DFT results

1. MoIr3 (P63/mmc), Pb substituting for Mo, 1 in 6: PBEsol substitutional energy 2.99 eV